Simulation summary

r2SCAN+rVV10 run on RbAsO2 in Pbcm finished: formation energy = -1.68 eV/atom